{"formula": "Ga", "sg": "R-3m", "xc": "DFT-PBEsol", "average DOS within approximately ±0.4 eV of the Fermi level [states/eV per atom]": 0.272}